Crystal & Symmetry & Case & Theory & Remark & Result \\
\hline
silicon (amorphous, hydrogenated, 10 at.% H, cell formula H$_{12}$Si$_{108}$) & - & reaction Si-Si + H2O → Si-OH + H-Si of one molecule with one Si-Si bond, at one representative 2.34 Å bond, attacked Si coordinated to 4 Si, leaving Si coordinated to 4 Si at 106°, 106° and 109° to that bond & r²SCAN on r²SCAN+rVV10 geometries & barely checked against measurements; a learned potential made the glass; other bonds change too; probably about 0.2 eV too low, to judge by coupled cluster on molecules; the highest of 2 saddles; a higher saddle may lie on the way & transition-state energy above the molecule's lowest state beside the bond 0.90 eV \\
2H-WSe2 & P63/mmc & interstitial Zn & r²SCAN+rVV10 & - & shortest Zn–Se bond length, q = 0 2.58 Å \\
HfO$_2$ (amorphous, bare surface) & - & reaction aniline → NHPh* + H* (by N-H scission), 1.19 nm² supercell & HSE06-D3(BJ)//r²SCAN+rVV10 & r2SCAN+rVV10 missed its lab check on barriers; one patch of a glass that a learned potential made & surface reaction barrier starting from the adsorbed state 0.66 eV; transition-state level, with the zero of energy at the separated reactants -1.64 eV \\
amorphous InGaZnO$_4$ (a-InGaZnO$_4$) & - & Ga atom (bonded to 4 O; 3.49 Å from the defect) at an O vacancy (charge 0; the missing O was bonded to 1 In and 3 Zn; nearest metals In at 1.6 Å, Zn at 1.8 Å, Zn at 2.2 Å, Zn at 2.6 Å and In at 3.2 Å) & HSE06 on r²SCAN geometries & such values missed their lab check; a learned potential made the glass & ⁷¹Ga NMR quadrupolar coupling parameter C_Q 20.1 MHz \\
the first transition state in the aqueous cleavage of the Si-O bond of Si(OH)3-OSiH3 (a cluster model of SiO2) by F⁻ & - & 1 further explicit water, etchant at 1 mol/L, associative path; at this point: Si-F forms & B3LYP-D4/C-PCM & - & silicon–oxygen separation along the bond to the leaving group 1.669 Å; imaginary-mode frequency ν$_i$ (magnitude) 168 1/cm; incipient Si–F bond length 2.224 Å; entering group–reaction centre–leaving group angle 176 ° \\
defect complex of an oxygen vacancy and an added fluorine atom near the a-Al$_2$O$_3$/a-InGaZn$_4$O$_7$ heterointerface & - & 0.2 Å into the a-InGaZn$_4$O$_7$ from interface 2 & HISS & one site in one model; a lower structure may be missing; includes a wider rearrangement of the stack; not checked against measurements & passivation reaction energy referenced to F$_2$ molecules, with the Fermi level at mid-gap of amorphous InGaZn$_4$O$_7$ (negative = exothermic) -4.46 eV; passivation reaction energy at the midgap Fermi level of amorphous InGaZn$_4$O$_7$, HF consumed and 1/2 H$_2$ formed (negative if exothermic) -1.41 eV \\
gas-phase reaction cyclo[C(CH3)(SiCl3)CHCHCHCH] → cyclo[C(CH2)CHCHCHCH] + SiHCl3 & - & - & transition-state theory on ωB97M-V//PBE0-D3(BJ) with Lindemann falloff & this method missed its lab check on main-group rates & log10 k (s⁻¹) at 300 °C in 100 Pa N$_2$ -18.6 \\
cyclo[C(CH$_2$CH$_2$)CHCHCHCH](ads) + O(ads) → cyclo[C(CHCH$_2$)CHCHCHCH](ads) + OH(ads) on Mo(110) & - & - & r²SCAN+rVV10//rev-vdW-DF2 & not checked against measurements & ΔE$_r$ (each adsorbed species calculated separately) 0.18 eV \\
elementary step *SiN(CH$_3$)$_2$ + *H → *HN(CH$_3$)$_2$ + *Si on the Ni-terminated (100) surface of δ-phase Ni$_2$Si (b < a < c setting) & - & - & harmonic transition-state theory on optB88-vdW//rev-vdW-DF2 & the same calculation in rev-vdW-DF2 missed its lab check on barriers & log10 of the site-normalized forward rate constant in s⁻¹ at unit coverages, 200 °C -4.6; log10 of the site-normalized forward rate constant in s⁻¹ at unit coverages, 300 °C -1.6; log10 of the site-normalized forward rate constant in s⁻¹ at unit coverages, 400 °C 0.6 \\
the aqueous half-reaction [Cu(C2H2O2S)(H2O)3] + e⁻ ⇌ [Cu(C2H2O2S)(H2O)2]⁻ + H2O & - & ligand, in any protonation state: thioglycolate & ωB97M-V/C-PCM//B3LYP-D4 with no outer waters and a literature proton hydration energy & the same calculation in ωB97M-V/SMD missed its lab check & standard reduction potential vs. SHE 0.09 V \\
reaction Ir(acac)2* → Ir(CH3C(O)CHC(CH2)O)(acac)* + H* on Si-terminated IrSi(011) (axes b < a < c) & - & acac: acetylacetonate & harmonic transition-state theory on optB88-vdW//rev-vdW-DF2 & the same calculation in rev-vdW-DF2 missed its lab check on barriers & 200 °C forward rate constant, log10(k/s⁻¹) 6.4; 300 °C forward rate constant, log10(k/s⁻¹) 7.3; 400 °C forward rate constant, log10(k/s⁻¹) 8.0; log10 of the reverse rate constant in s⁻¹ at 300 °C, per site at unit coverages 9.9 \\
amorphous SiO2 with 4.1 OH per nm² & - & reaction O-H* + PH3 → O-PH2* + H2, 1.45 nm² cell, gas at 10 Pa & transition-state theory on HSE06-D3(BJ)//r²SCAN+rVV10 & r2SCAN+rVV10 missed its lab check on sticking probabilities; one patch of a glass that a learned potential made; the slab has a lower form & Arrhenius activation energy of the reaction from the adsorbed state at 250 °C 2.92 eV; common logarithm of the forward reaction rate coefficient (per second, from the adsorbed state) at 250 °C -17.1; log10 of the reverse rate constant in s⁻¹ at 250 °C -12.7; log10 of the reaction probability per surface collision at 250 °C -27.6 \\